Calculated properties

| Formula | System | Functional | Remark | Molecular adsorption energy (negative if bound) [eV] |
|---|---|---|---|---|
| amorphous Al2O3 with 7.2 OH/nm² | Mo(CO)6 adsorbed on a full inhibitor layer of isopropanol (bound by iPrOH + OH* → C3H7O* + H2O; 3.6 per nm²), less one molecule per cell,, simulation cell cross-section 1.11 nm² | HSE06-D3(BJ)//r²SCAN+rVV10 | not checked against measurements; one patch of a glass that a learned potential made; the slab has a lower form | -0.69 |
| methylated amorphous SiO2 with 2.8 × 10¹⁴ Si-CH3/cm² and 1.4 × 10¹⁴ OH/cm² (SiOCH model) | isopropoxodimethylaluminium adsorbed, simulation cell cross-section 1.45 nm² | optB88-vdW//r²SCAN+rVV10 | not checked against measurements; one patch of a glass that a learned potential made; the slab may have a lower form | -1.40 |